First-principles data

According to r²SCAN, Y₂MgIr₂ [No. 71] has a wavelength (dip in reflectance) of 470 nm and a reflectance (dip in reflectance) of 44 %.